formula & system & theory & remark & hopping barrier to a neighbouring vacant Ru site [eV] \\
\hline
substitutional bismuth on an ruthenium site in a-Ru72B28 & arithmetic mean over sites & r2SCAN & not checked against measurements; a learned potential made the glass; other atoms move most in some hops; some hops end in hardly any well; only 1 site gave a value; sites were chosen for an easy hop of the host's atom & 0.26 \\
substitutional antimony on an ruthenium site in a-Ru50Ti50 & arithmetic mean over sites & r2SCAN & not checked against measurements; a learned potential made the glass; some hops end in hardly any well; sites were chosen for an easy hop of the host's atom & 0.49 \\